Calculated properties

(CH₂)_S in free-standing monolayer 2H-WS₂ by r²SCAN+rVV10 (remark: a lower bound, as the guest's own compounds aren't counted; not checked against measurements) -> formation energy of the defect in its neutral state, W-rich, with C from graphite and H from H₂ gas 0.81 eV, formation energy of the defect in its neutral state, S-rich, with C from graphite and H from H₂ gas 2.08 eV
Co adatom on free-standing monolayer 2H-WSe₂ by r²SCAN+rVV10 (remark: not checked against measurements) -> neutral-defect formation energy with μ_Co from hcp Co 3.18 eV
free-standing 2H-MoS₂ monolayer with Rh at the Mo site by rev-vdW-DF2 (remark: not checked against measurements) -> formation energy in the neutral charge state with chemical potentials from fcc Rh and bcc Mo 4.01 eV